At the GFN1-xTB (tight binding) level, Pb3SnSe3Te in Amm2 shows a bulk modulus B0 of 89 GPa.
According to PET-OMat-S (machine-learned potential), La3PbB in Pm-3m has a bulk modulus B0 of 46 GPa.
At the DFT-r2SCAN level, ordered Hf0.5Zr0.5Zn6In in I4/mmm shows a bulk modulus B0 of 85 GPa.
According to r2SCAN+D3(BJ), C5H8BrIN2OSe in P-1 has a bulk modulus B0 of 12 GPa.
According to DFT-PBEsol, HfSe2 in Pca21 has a bulk modulus B0 of 84 GPa.
At the DFT-PBEsol level, LiBa2CuO4 in P4/mmm (on the lattice of LiSr2CuO4) shows a bulk modulus B0 of 163 GPa.
At the DFT-PBEsol level, Fe2CrCSn in P4/mmm shows a bulk modulus B0 of 198 GPa.
At the DFT-PBEsol level, YMo4Cu3O12 in Im-3 shows a bulk modulus B0 of 230 GPa.